compound; symmetry; system; method; remark; electron affinity [eV]
trigonal Al1 Ga1 S1 Se1; P3m1, no. 156; two-dimensional crystal, 2 monolayers; r²SCAN+D3(BJ); doubtful; 3.34